Computed values

extra O atom at an interstitial site near the amorphous HfO₂/amorphous Al₂O₃ interface, d = 5.5 Å from interface 1 into a-Al₂O₃, first shell: 1 Al / 1 O (charge +1), 3 Al (charge -2) by HSE (remark: one site in one model; this method missed its lab check) → isotropic O-17 hyperfine coupling constant of the atom with the largest spin density, charge state +1 -41.4 MHz